DFT results

[PET-MAD-S 1.6 (machine-learned potential)] C6 Ge5 Pb1 (space group P3m1, No. 156): lowest optical-branch frequency at the BZ center (negative for an imaginary mode) = 59.84 cm⁻¹
[PET-MAD-S 1.6 (machine-learned potential)] ordered Mg0.5Hg0.5S (space group R3m, No. 160), -2.4% axial strain along [11-20] at fixed cross-section: strain-induced change in total energy = 3.680 meV per atom, uniaxial stress (tension positive) = -2.034 GPa
[PBE+D3(BJ)] Br2 Cl3 F3 (space group Cm, No. 8), uniaxial [010] strain of -3.6%: lattice parameter a = 8.574 angstrom, b-axis length = 6.066 angstrom, c-axis lattice parameter = 6.565 angstrom, crystallographic density Dx = 3.149 g/cm³, average nearest-neighbour interatomic distance = 2.053 angstrom, d_min(Br–first shell) = 1.916 angstrom
[MACE-MPA-0 (machine-learned potential)] Mn1 O2 (space group Pnnm, No. 58), uniaxial [001] strain of +2% (remark: doubtful): strain-induced change in total energy = 3.292 meV per atom, uniaxial stress (tension positive) = 5.408 GPa